Formula & Symmetry & Functional & Remark & Result \\
\hline
BeAl2O4 & Pnma & HSE06 & - & net magnetic moment 0.00 μB per atom \\
ErPt2Al & R-3m & PBE & 4f levels left out & calculated band gap 0.00 eV \\
Be11Al2C7 & R3m & r2SCAN & - & volume 7.6 Å³ per atom \\
LiPdAs & P63/mmc & PBE & - & density 6.71 g/cm³; energy above competing phases -7 meV/atom; cohesive energy 3.31 eV/atom; states at Fermi level 0.38 per eV per atom \\
EuAg & Pnma & PBE & - & largest atomic moment 6.86 μB; magnetisation 1.43 T; size of the spin polarisation at Fermi level 38 %; lead of parallel spins over the best other order 8 meV per magnetic atom \\
BaFe(CO3)2 & R-3 & r2SCAN & - & formation energy -1.93 eV per atom \\
Tl2Cd3Te4 & P42/nnm & r2SCAN+rVV10 & - & formation energy -0.38 eV per atom \\
Be2SbO2 & P21/c & r2SCAN+rVV10 & - & net magnetic moment 0.00 μB per atom \\